Simulation summary

We ran r2SCAN meta-GGA on O bound to the Si vacancy in trinickel silicide in No. 221 (O coordinated by 4 Ni) and found that its minimum O-Ni distance is 1.92 Å and its distance from O to the nearest ideal Si lattice site (vacant) is 0.89 Å.

When interstitial O in Ni in Fm-3m (ferromagnetic, most stable site, O next to 6 Ni) is calculated with RPBE, the minimum O-Ni distance is 1.92 Å and the O offset from the nearest ideal Ni position is 1.78 Å.